DFT results

1.25-micrometre layer of Al₃InP₄ containing 1 × 10¹⁵ dopant atoms per cubic centimetre | VASP (mBJ) | breakdown voltage: 88.9 V | electrons' ionisation threshold: 3.56 eV | electrons' drift velocity at breakdown: 0.629 10⁷ cm/s
1-µm-thick GaAs doped at 3×10¹⁶ cm⁻³ | VASP (mBJ) | breakdown voltage: 29.2 V | log10 of the tunnelling current at breakdown: -17.8 A/cm² | electrons' ionisation threshold: 2.98 eV | electrons' drift velocity at breakdown: 0.509 10⁷ cm/s | field at which holes ionise 10⁴ times per cm: 0.341 MV/cm
cubic (3C) BN layer with a thickness of 10 µm and a doping density of 8 × 10¹⁵ cm⁻³ | VASP (PBE) | breakdown voltage: 3130 V | electrons' drift velocity at breakdown: 1.58 10⁷ cm/s | holes' ionisation threshold: 6.45 eV
cubic (3C) GaN layer with a thickness of 40 µm and a doping density of 2 × 10¹⁵ cm⁻³ | VASP (PBE) | breakdown voltage: 1930 V | log10 of the tunnelling current at breakdown: -6.47 A/cm² | electrons' drift velocity at breakdown: 1.31 10⁷ cm/s | holes' ionisation threshold: 2.93 eV